[r²SCAN] antipolar Pbca-HfO₂ with 6.25% of the host cations replaced by gadolinium and 1.56% of the oxygen sites left vacant to compensate, Hf₃₀Gd₂O₆₃ SQS supercell, one configuration, matched to the polar phase's (111) plane at -1% biaxial strain, own lowest-energy orientation (remark: not checked against measurements): shortest lattice parameter of the pseudocubic cell = 5.035 Å, middle pseudocubic lattice parameter = 5.073 Å, largest of the three pseudocubic cell lengths = 5.223 Å
[LDA] antipolar Pbca-ZrO₂ with 6.25% of the host cations replaced by silver and 4.69% of the oxygen sites left vacant to compensate, fully relaxed, single Zr₃₀Ag₂O₆₁ SQS (remark: not checked against measurements): shortest lattice parameter of the pseudocubic cell = 4.975 Å, middle pseudocubic lattice parameter = 5.075 Å, largest of the three pseudocubic cell lengths = 5.204 Å